DFT results

Calculations on SrAl2Ge2O8 (P-3) with hybrid DFT (HSE06) yield a theoretical band gap of 5.73 eV.
Calculations on CsKMgSnS4 (I222) with hybrid DFT (HSE06) yield a theoretical band gap of 3.61 eV.